Simulation summary

Calculations on the (11-20) surface of wurtzite MgS (P63mc) (18.1 Å film) with DFT-HSE06 yield an ionisation energy of 7.19 eV.

Calculations on a vanadium-on-Cr substitution in cubic Laves phase NbCr2 (1 in every 16 substituted) with MACE-MPA-0 (machine-learned potential) yield a ΔE_sub of -0.39 eV.

Calculations on the (110) surface of Mn8Si (I4/mmm) (15.6 Å film) with DFT-PBEsol (remark: doubtful) yield a work function φ of 4.84 eV.

With PBEsol+DMFT, we obtain for a Cd-on-Ga substitution (site 7 of 7) in tetragonal Ti5Ga11 (P4mm) (x_Cd = 4.55%) a max. long-lived d moment (PM state) of 0.201 μB and a largest instantaneous d-shell magnetic moment of 1.655 μB.

With DFT-HSE06, we obtain for a (110)-oriented film of NbCu2 (approx. thickness: 10 Å, orientation: {100} (parent cubic basis), substitution: Ag for outermost Cu) a mean density of states in a window of roughly ±0.2 eV centred on EF of 0.616 states/eV per atom.

With DFT-r2SCAN, we obtain for orthorhombic Ba3SrZn8Al2Sn6 (Fmm2) an alloy formation enthalpy from the P-4m2 parent compounds Ba2Zn4AlSn3 and Sr2Zn4AlSn3 of 2.472 meV per atom.

Calculations on a Te-on-Mg substitution in CaTi2O4-type MgAl2O4 (1 in every 6 substituted) with M06-SX yield a calculated largest energy gap near the Fermi level of 3.835 eV and a calculated E_gap (HOMO-LUMO) of 3.835 eV.

Calculations on monoclinic Pd4AgSn (C2/m) with MS-PBEl yield a mean density of states in a window of roughly ±0.2 eV centred on EF of 0.420 states/eV per atom.

Calculations on orthorhombic BaAuGa2(001) (Cmcm) (7.2 Å thick film) with DFT-r2SCAN yield a mean NN distance of 2.769 Å, a film thickness measured between the outermost atomic centers of 5.087 Å and a separation of the closest pair of atoms of 2.541 Å.

With r2SCAN+SOC, we obtain for a neutral Ge vacancy (5-fold site) in tetragonal Ca2Cu4AlGe3 (P-4m2) (supercell of 30 atoms) a mean density of states in a window of roughly ±0.4 eV centred on EF of 0.382 states/eV per atom.

With DFT-PBEsol, we obtain for tetragonal Ca4Ru4BC3 (I4mm) a K0 of 57 GPa.

With rVV10, we obtain for ZrSSe (Pmn21) a hole conductivity effective mass (directional harmonic mean) of 0.423 m_0.

Calculations on tetragonal AgIn2AsSe2(100) (I-4m2) (10.7 Å thick film) with HISS+SOC yield a calculated band gap of 0.43 eV.

With DFT-r2SCAN, we obtain for a Sb-on-Ga substitution in GaAs (x_Sb = 6.25%) an a of 5.725 Å, an average distance from the dopant site to its 4 nearest neighbors of 2.753 Å and a relative change in mean atomic volume of 3.115 %.

With DFT-PBEsol, we obtain for triclinic Zr2Sc16As6P9S3 (P1) (distant pair) (remark: doubtful: the reference from which the result counts may be unsound) a pair interaction energy E_int (negative values indicate attraction) of -0.095 eV.

Calculations on Ga substituting for Al (site 2 of 3) in La2PtPd3Al4 (P-4m2) (1 in 16) with HISS yield a mean density of states in a window of roughly ±0.4 eV centred on EF of 0.578 states/eV per atom.

With DFT-r2SCAN, we obtain for monoclinic Y2Pd2Cu3(100) (C2/m) (8.9 Å thick film) a mean density of states in a window of roughly ±0.2 eV centred on EF of 0.502 states/eV per atom.

Calculations on a sheet of Hf2TiS4Se2 (C2/m) (2 layers) with optPBE-vdW yield a CBM depth below vacuum of 5.62 eV.

Calculations on rhombohedral In2Ga2N3As (R3m) with DFT (LDA) yield a mean density of states in a window of roughly ±0.4 eV centred on EF of 0.075 states/eV per atom.

With MACE-MPA-0 (machine-learned potential), we obtain for monoclinic FeAuSb4 (P2_1/c) (remark: without LO-TO splitting) an ω_max(Γ) of 225 cm^-1.

With SevenNet-0 (machine-learned potential), we obtain for tetragonal RuRh4 (I4/m) a formation enthalpy of 0.03 eV/atom.

With DFT-PBEsol, we obtain for a neutral Zr vacancy (14-fold site) in rhombohedral Zr3Ru4Ga (R-3m) (supercell of 32 atoms) a mean density of states in a window of roughly ±0.4 eV centred on EF of 0.552 states/eV per atom.

With DFT-PBEsol, we obtain for monoclinic V2Se3 (Cm) a formation enthalpy of -0.69 eV/atom.

Calculations on tetragonal Ca4BiTe2Br(100) (I4/mmm) (12.5 Å thick film) with DFT-r2SCAN yield a specific surface energy of 0.36 J/m2.